DFT results

Cr2AlN [P6_3/mmc]
functional: r2SCAN+rVV10
E_f: -0.42 eV atom⁻¹

Ta2Cd [I4/mmm]
functional: PET-OMat-S (machine-learned potential)
E_f: 0.33 eV atom⁻¹

SiCN2 [Pmn21]
functional: LDA
remark: doubtful: it includes the strain energy of another functional's geometry
E_f: -0.26 eV atom⁻¹

Ca6SO2F6 [P-31m]
functional: r2SCAN+D3(BJ)
E_f: -3.69 eV atom⁻¹

AgCu3In3 [I4mm]
functional: PBEsol
E_f: 0.08 eV atom⁻¹

ordered Ba0.5Sr0.5CoO3 [P4/mmm], P4/m before relaxation
functional: revTPSS
remark: doubtful: it includes the strain energy of another functional's geometry
E_f: -1.70 eV atom⁻¹

YAuO2 [P6_3/mmc]
functional: PBEsol
E_f: -2.31 eV atom⁻¹

Ta7VC4 [Pm]
functional: PBEsol
E_f: -0.62 eV atom⁻¹

NaAgCrO4 [I-4]
functional: HSE06
E_f: -1.34 eV atom⁻¹

Ba2AuS2Br [R-3m]
functional: r2SCAN
E_f: -1.82 eV atom⁻¹

Hf3Si5C8 [P3m1]
functional: HSE06
remark: doubtful: it includes the strain energy of another functional's geometry
E_f: -0.10 eV atom⁻¹

ordered Hf0.25Zr0.75Si2 [P-1]
functional: PET-MAD-S 1.6 (machine-learned potential)
E_f: -0.64 eV atom⁻¹